First-principles data

[hybrid DFT (HSE06)] AlSiCN (space group Pmc21, no. 26): calculated band gap = 3.8 eV
[GW (G₀W₀@HSE06)] beta-Ca3Al2N4: calculated band gap = 4.7 eV